monoclinic FePtNi10 (C2/m) by DFT (PBEsol) → bulk modulus K 231 GPa
monoclinic Ca2SnSeS2 (C2) by PET-OMAD-S (machine-learned potential) → bulk modulus K 56 GPa
cubic Li2MgZn (Fm-3m) by vdW-DF-cx → bulk modulus K 41 GPa
orthorhombic Ta3MoW4 (Cmmm) by DFT (PBEsol) → bulk modulus K 276 GPa
cubic Pd4Al7In (P-43m) by DFT (r2SCAN) → bulk modulus K 117 GPa
tetragonal ZnTiN2 (I-42d) by PET-OMAD-S (machine-learned potential) → bulk modulus K 164 GPa
rhombohedral Zr3SeS2 (R32) by hybrid DFT (HSE06) → bulk modulus K 144 GPa
tetragonal V2ZnCu (P4mm) by DFT (PBEsol) → bulk modulus K 161 GPa
tetragonal BeZn2S2Se (I-4m2) by SOGGA → bulk modulus K 81 GPa
cubic MgY3N (Pm-3m) by DFT (PBEsol) → bulk modulus K 77 GPa
Mg3Zn3S2TeSe3 (Cm) by PET-MAD-S 1.6 (machine-learned potential) → bulk modulus K 54 GPa
trigonal Al4AsP3 (P3m1) by PET-OMAD-S (machine-learned potential) → bulk modulus K 80 GPa
Ga2AlB3N2P4 (Cm) by PET-MAD-S 1.6 (machine-learned potential) → bulk modulus K 138 GPa
orthorhombic Rb4I3BrF4 (Amm2) by HISS → bulk modulus K 17 GPa
trigonal SrCaHg2Sn2 (P3m1) by hybrid DFT (HSE06) → bulk modulus K 44 GPa
tetragonal Ta3VW4 (P4/mmm) by DFT (PBEsol) → bulk modulus K 262 GPa